Calculations on ordered YSc0.5In0.5N2 (space group Pmmm) (at 2.5 gigapascals) with DFT-r2SCAN yield a distance from In to its farthest first-shell neighbor of 2.437 angstrom and a volumetric strain of -1.352 %. Calculations on Tl3In2Cl2Br3 (space group Cm) (+2.4% biaxial strain in the (001) plane) with DFT-HSE06 yield a distance from In to its farthest first-shell neighbor of 3.408 angstrom and a strain along the (001) plane normal of -2.521 %. With DFT-r2SCAN, we obtain for brownmillerite Sr2In2O5 a distance from In to its farthest first-shell neighbor of 2.261 angstrom.